ωB97X-D3(BJ) run on gas-phase adduct of Ta(CH₃)₃Cl₂ with CH₃OH preceding protonolysis to Ta(CH₃O)(CH₃)₂Cl₂ and CH₄, spin multiplicity 1 finished: Ta-C distance (bond that the reaction breaks) = 2.18 Å, Ta-C Mayer bond order (bond that the reaction breaks) = 1.03, H-O distance (bond that the reaction breaks) = 0.96 Å, H-O Mayer bond order (bond that the reaction breaks) = 0.94, Ta-O distance (bond that the reaction forms) = 2.47 Å, Ta-O Mayer bond order (bond that the reaction forms) = 0.23